## one Mn atom on free-standing pristine monolayer WSe2 in the 1H phase, under 4% biaxial tension, where the atom settles on the sheet
r2SCAN+rVV10 results
remark: this method missed its lab check
vertical distance from the sheet midplane: 3.27 Å

## one Ti atom on free-standing monolayer 1H-WS2 with a vacancy of one W and all its six S neighbours, at its deepest site
r2SCAN+rVV10 results
vertical distance from the sheet midplane: 0.00 Å
Bader charge of Ti: 1.27 e
Hirshfeld moment on Ti: 1.09 μ_B
total spin magnetic moment: 2 μ_B
closest Ti–W distance: 2.90 Å

## one Cr atom on free-standing pristine monolayer MoS2 in the 1H phase, under 4% biaxial tension, at the top of the penetration barrier
r2SCAN+rVV10 results
vertical distance from the sheet midplane: 1.08 Å
Bader charge of Cr: 1.05 e
Hirshfeld moment on Cr: 2.62 μ_B
total spin magnetic moment: 2 μ_B
closest Cr–S distance: 2.20 Å
closest Cr–Mo distance: 2.36 Å

## one Pb atom on free-standing monolayer 1T-TiS2 with two S vacancies, one in each face and as close as they can be, at the transition state for passing through
r2SCAN+rVV10 results
vertical distance from the sheet midplane: 0.81 Å
Bader charge of Pb: 0.45 e
closest Pb–S distance: 2.77 Å
closest Pb–Ti distance: 2.85 Å
ΔE_def(sheet): 1.86 eV

## lone lead atom on a free-standing one-layer 1H-MoS2 membrane with a small pore of two neighbouring missing S columns, where the atom settles on the sheet
r2SCAN+rVV10 results
remark: this method missed its lab check
vertical distance from the sheet midplane: 2.48 Å